First-principles data

orthorhombic Ca5AuSi2 (space group Fmmm), substitutional Hf impurity at the Ca site (Hf(Ca)) (site 2 of 3), 1/20 substitution
functional: HSE06
density of states within about 0.4 eV of the Fermi energy: 0.428 states/eV per atom

SrNi2V2O8 (space group R-3)
functional: PBEsol
largest local spin magnetic moment μ_spin: 1.362 μB

Ta2V2CN3 (space group P3m1)
functional: PET-OMat-S (machine-learned potential)
formation energy from the elements: -0.6 eV per atom

ScGeTe (space group P4/nmm)
functional: PET-OMat-S (machine-learned potential)
formation energy from the elements: -0.8 eV per atom

rhombohedral Co3Pt3Ni (space group R3m)
functional: EAM (force field)
average volume per atom: 13 Å^3/atom

tetragonal Tl2PtCl4Br2 (space group I4/mmm), (101) slab, 11.4 Å thick film
functional: PET-MAD-S 1.6 (machine-learned potential)
E_surf: 0.1 J m⁻²

WMo2S5Te, neutral S vacancy (site 5 of 5) in a sheet, 27-atom cell
functional: r2SCAN
remark: doubtful
EA: 4.3 eV

C15 ScCo2, neutral Sc antisite on the Co site (Sc(Co)), Sc-rich environment, 24 atoms per supercell
functional: HSE06
remark: doubtful: it includes the strain energy of another functional's geometry
formation energy: 0.6 eV